Simulation summary

DFT (r2SCAN) predicts that Ba₂AuSi₃ [Fmmm] has a K_0 of 63 GPa.